DFT results

According to PBEsol on HSE06 geometries, Ge on Si's site next to a vacancy of O in α-quartz SiO2 in P3221 (charge +1, spin 1/2, about C1 symmetry, nucleus: O with 2 Si at 1.61 Å, 4.28 Å from the atom with the most spin) (remark: this charge is never the stable one) has a ¹⁷O isotropic hyperfine coupling constant of -6.39 MHz, an axial component of the ¹⁷O hyperfine tensor, (A∥ − A_iso)/2 of -0.84 MHz, a ¹⁷O quadrupole coupling constant of -5.13 MHz and a spin density integrated over the atom's Voronoi cell of 0.005 electrons.